[PBEsol] AlAuCaSr (No. 38), neutral Ca interstitial, 24-atom cell, chemical potentials of the pure elements (remark: doubtful): ΔEf = 1.5 eV
[r2SCAN] Y3Sc2InN6 (P4mm), neutral Y vacancy (site 2 of 3), 48-atom cell, from the pure elements: ΔEf = 9.1 eV
[r2SCAN] Y2FeAl4Ge2 (I4/mmm), neutral Y vacancy, 36-atom cell, from the pure elements: ΔEf = 3.7 eV
[PBEsol] Sr2CuF6 (Cmce), neutral Cu vacancy, 36-atom cell, from the pure elements: ΔEf = 3.2 eV
[HSE06] AgPd5 (No. 123), neutral O interstitial, 54-atom simulation cell, Pd-rich chemical potentials (remark: doubtful: it includes the strain energy of another functional's geometry): ΔEf = 1.4 eV
[PET-OMAD-S (machine-learned potential)] Y3Au2Al (P4/mmm), neutral Al vacancy, 24-atom cell, from the pure elements: ΔEf = 1.2 eV
[HSE06] Heusler InCu2Ce, neutral In vacancy defect, 32-atom cell, chemical potentials of the pure elements (remark: doubtful: it includes the strain energy of another functional's geometry): ΔEf = 4.3 eV
[rVV10] Pt3Se4 (No. 166), neutral C interstitial, 28-atom simulation cell, Se-rich chemical potentials: ΔEf = 3.8 eV
[r2SCAN] TaHf3Se8, neutral Se vacancy defect (site 1 of 4) in a sheet, 36-atom cell, chemical potentials of the pure elements: ΔEf = 2.9 eV
[PBEsol] A-type Pm2O3, neutral Li interstitial, 30-atom simulation cell, Pm-rich chemical potentials: ΔEf = 1.7 eV
[PBEsol+D3] As2Se3 (No. 12), neutral As vacancy defect (3-fold site), 30-atom simulation cell, As-rich chemical potentials (remark: doubtful: it includes the strain energy of another functional's geometry): ΔEf = 2.3 eV
[PBEsol] Nb2PdS2Se4 (No. 12), neutral O interstitial, 27-atom cell, chemical potentials of the pure elements (remark: doubtful: it includes the strain energy of another functional's geometry): ΔEf = -0.4 eV
[r2SCAN+SOC] PdPtLa2P2 (No. 187), neutral Ar interstitial, 24-atom cell, chemical potentials of the pure elements (remark: doubtful: it includes the strain energy of another functional's geometry): ΔEf = 5.6 eV
[r2SCAN] InGa2Al2P5 (Cm), neutral P vacancy (next to 1 Al, 2 Ga and 1 In), 30-atom cell, from the pure elements: ΔEf = 3.7 eV
[SevenNet-l3i5+D3(BJ) (machine-learned potential)] Ta3NbO10 (P1), neutral Ta vacancy (site 1 of 3), 28-atom cell, from the pure elements: ΔEf = 13.5 eV
[SevenNet-l3i5 (machine-learned potential)] TiZrSi (No. 129), neutral Zr antisite on the Ti site, 24-atom cell, chemical potentials of the pure elements: ΔEf = 0.5 eV
[HSE06] Ru6GeSi5 (No. 47), neutral Si vacancy defect (site 1 of 3), 24-atom cell, chemical potentials of the pure elements (remark: doubtful: it includes the strain energy of another functional's geometry): ΔEf = 1.8 eV
[SevenNet-0 (machine-learned potential)] GaBNP (No. 156), neutral Ga interstitial, 36-atom cell, chemical potentials of the pure elements: ΔEf = 2.5 eV
[PBEsol] Ga4Cr (No. 229), neutral Cr vacancy defect, 25-atom simulation cell, Ga-rich chemical potentials: ΔEf = 2.4 eV
[SCAN+rVV10] Sn3Y2La3 (No. 193), neutral Y antisite on the Sn site, 32-atom cell, chemical potentials of the pure elements (remark: doubtful: it includes the strain energy of another functional's geometry): ΔEf = 3.0 eV
[r2SCAN+SOC] AlGa3In4As8 (No. 6), neutral Ga vacancy defect (site 1 of 3), 32-atom cell, chemical potentials of the pure elements (remark: doubtful: it includes the strain energy of another functional's geometry): ΔEf = 3.7 eV
[WC] Mo2WSe6, neutral Se antisite on the Mo site (site 1 of 2) in a sheet, 27-atom cell, chemical potentials of the pure elements (remark: doubtful: it includes the strain energy of another functional's geometry): ΔEf = 5.3 eV
[OFR2] CsCdN3O6 (R3), neutral H interstitial, 33-atom cell, from the pure elements (remark: doubtful: it includes the strain energy of another functional's geometry): ΔEf = 0.6 eV
[r2SCAN+rVV10] Pd4Te5S3 (No. 156), neutral Pd vacancy defect (site 4 of 4), 36-atom cell, chemical potentials of the pure elements: ΔEf = 1.1 eV
[HSE06] In8AgCa2 (No. 123), neutral In interstitial, 44-atom cell, chemical potentials of the pure elements (remark: doubtful: it includes the strain energy of another functional's geometry): ΔEf = 0.1 eV
[r2SCAN] HfNiCuIn (P-3m1), neutral Hf-on-Cu antisite, 32-atom cell, from the pure elements: ΔEf = 2.2 eV
[HSE06] Al2Ga3As3Sb2 (No. 44), neutral As vacancy defect (next to 4 Al), 30-atom cell, chemical potentials of the pure elements (remark: doubtful: it includes the strain energy of another functional's geometry): ΔEf = 4.4 eV
[PET-MAD-S 1.6 (machine-learned potential)] SnIn2Pd2RhY3 (No. 8), neutral Sn antisite on the In site, 27-atom cell, chemical potentials of the pure elements: ΔEf = -0.4 eV
[HSE06] Zn2PBr (I-42d), neutral Zn vacancy, 32-atom cell, from the pure elements (remark: doubtful: it includes the strain energy of another functional's geometry): ΔEf = 1.5 eV
[PBEsol] W5V3 (No. 123), neutral W vacancy defect (next to 5 V and 9 W), 32-atom simulation cell, V-rich chemical potentials: ΔEf = 4.0 eV
[PBEsol] Fe6CoGe (R-3m), neutral Ge-on-Co antisite, 32-atom cell, from the pure elements: ΔEf = -0.5 eV
[r2SCAN+SOC] Pt2Pd5Al (Pbam), neutral Al vacancy, 32-atom cell, from the pure elements (remark: doubtful: it includes the strain energy of another functional's geometry): ΔEf = 3.8 eV